First-principles data

compound  space group  system  functional  remark  result
fluorinated (-111) surface of monoclinic ZrO2 with 18.0 F atoms per nm²  -  top Zr atom (originally bonded to 6 F; already out on the surface, 6.4 Å from its lattice site) carrying 3 H (the surface has 3 F fewer), in a rebuilt form of the surface, 1.33 nm² cell  r²SCAN+rVV10  includes a rearrangement of the surface; the surface has many rebuilt forms, and lower ones may exist; the surface is metastable, as it has a lower form  Bader charge on Zr 2.64 e; net Bader charge of all ligands -1.73 e; distance the Zr atom is displaced outwards -2.89 angstrom; shortest zirconium–surface bond length 2.01 angstrom; remaining surface coordination of the Zr atom, ligands excluded 4
CaF2  Fm-3m  Zr on Ca's site  r²SCAN  -  Q_Bader(Zr), q = -2 0.62 e
β-ZrF4 (-111) surface  -  top Zr atom (originally bonded to 6 F) carrying 4 H (the surface has 4 F fewer), 1.80 nm² cell  r²SCAN+rVV10  -  Bader charge on Zr 2.54 e; net Bader charge of all ligands -2.03 e; distance the Zr atom is displaced outwards -0.07 angstrom; shortest zirconium–surface bond length 2.09 angstrom; remaining surface coordination of the Zr atom, ligands excluded 3